Calculated properties

antiperovskite BrNa3O
functional: PBEsol
electron effective mass: 0.29 electron masses